Simulation summary

La3As2Se (C2/m, No. 12)
functional: r²SCAN
volume: 29 A^3/atom